Computed values

We ran r2SCAN meta-GGA on monoclinic TaHf2Mg3N6 (100) (space group C2/m) (19.9 Å thick layer) and found that its vacuum work function is 2.08 eV.
When the (110) surface of Sc2NiAg (space group P4/mmm) (4.5 Å film) is calculated with r2SCAN meta-GGA, the vacuum work function is 3.28 eV.
We ran r2SCAN meta-GGA on monoclinic AlAg (100) (space group C2/m) (8.2 Å thick layer) and found that its vacuum work function is 4.41 eV.
We ran r2SCAN+SOC on tetragonal Sn6Ru4Ca (001) (space group I-42m) (14.7 Å thick layer) and found that its vacuum work function is 4.66 eV.